With hybrid DFT (HSE06), we obtain for Mg2InSbN4 in Pmn2_1, No. 31 an energy of formation of -0.30 eV/atom.

Calculations on Rb2SiS3 in C2/m with r2SCAN+rVV10 yield an energy of formation of -1.32 eV/atom.